First-principles data

Crystal, Space group, Method, Mean electron effective mass [electron masses]
Ni2ScSbO6, R3, r²SCAN+U, 0.50